Calculated properties

r²SCAN, with a core hole run on Pd2PbBi (space group Cmc21), element: Pd finished: mean Pd 3d5/2 BE (with core hole) = 336.02 eV, ΔEB of Pd 3d5/2 (max − min over sites) = 0.12 eV